tetragonal Al3Ru2 (I4/mmm), P trapped at a vacancy of Ru by PBEsol on rescaled r2SCAN geometries (remark: not checked against measurements) -> log10 of the vacancy concentration per host atom required to trap 50% of the P at 100 °C -58.9, log10 of the vacancy concentration per host atom required to trap 50% of the P at 400 °C -33.0, log10 of the vacancy concentration per host atom required to trap 50% of the P at 800 °C -21.0
the reaction TiCl4* → TiCl3* + Cl* on Si-terminated C54-TiSi2(111) precovered with 5.9 I per nm², 1.36 nm² cell by harmonic transition-state theory on RPBE//rev-vdW-DF2 (remark: the layer has a lower arrangement that the search missed; only an estimate, as no saddle converged; may be too fast, as any rise to the separated fragments isn't counted; the reactant is unbound in this method, so this means little) -> log10(k_1/s⁻¹), forward step, T = 200 °C 4.5, log10(k_1/s⁻¹), forward step, T = 300 °C 5.7, log10(k_1/s⁻¹), forward step, T = 400 °C 6.6